DFT results

compound  space group  case  method  remark  result
Nb2Co3Cu  R-3m  +2% biaxial strain in the (10-10) plane, other dimensions held  HSE06  -  calculated band gap 0.00 eV
Sr4AgAu2Bi  R-3m  -  r2SCAN  -  calculated band gap 0.00 eV
SbPbF7  P-1  under 2 GPa  HSE06  -  calculated smallest direct gap 5.464 eV; hole mass (harmonic mean over directions) 2.753 m_e
MnWP2  P6_3/mmc  -  SevenNet-0 (machine-learned potential)  -  bulk modulus 179 GPa
NbIr2  Fd-3m  -  rSCAN  -  density of states within about 0.2 eV of the Fermi level 1.243 states/eV per atom
K2AgMnBr6  C2/m  alternating spin-up and spin-down (010) planes  HSE06  -  largest spin moment on one atom 4.121 μB
SnSiSe  P4/nmm  -  r2SCAN  without LO-TO splitting  top optical phonon 219 cm⁻¹
V3Cr4  R-3  uniaxial [0001] strain of -0.5%  SG4  -  density of states within about 0.4 eV of the Fermi level 0.894 states/eV per atom
NiVO4  C2/m  -  PBEsol  -  density of states within about 0.4 eV of the Fermi level 0.369 states/eV per atom; spin polarisation near the Fermi level 26.85 %; largest spin moment on one atom 0.376 μB
LiYTi2O6  R3  fixed LiScTi2O6 cell  HSE06  -  calculated band gap 4.86 eV
Zr4FePdP2  Pm  -  PBEsol  -  density of states within about 0.2 eV of the Fermi level 0.880 states/eV per atom
Mn2Hf3Si4  C2/m  -  PET-OMat-S (machine-learned potential)  -  lowest optical phonon at the zone centre (negative if imaginary) 91.22 cm⁻¹